Simulation summary

| crystal | space group | functional | remark | E_f [eV per atom] |
|---|---|---|---|---|
| Ti5Ir | Cmmm | LDA | doubtful: it includes the strain energy of another functional's geometry | -0.36 |
| Pt2Au | I4/mmm | AM05 | - | 0.05 |
| FrNS3 | R3m | HSE06 | - | 0.05 |
| Co5As | Cmmm | r2SCAN | doubtful | 0.06 |
| InTiF5 | Imm2 | LDA | doubtful: it includes the strain energy of another functional's geometry | -3.03 |
| Co6SiGe2 | P-62m | HSE06 | doubtful | -0.13 |
| ordered Mg0.5Zn1.5Pt | P6/mmm | PBEsol | - | -0.47 |
| MgNiAgIn | F-43m | r2SCAN | - | -0.12 |